First-principles data

[r2SCAN] IrRuScZr (Imm2, no. 44): volume per atom = 17.0 Å^3/atom
[r2SCAN+rVV10] NbNiSn (F-43m, no. 216), (110) slab, thickness t = 10.5 Å: surface energy = 1.70 J/m²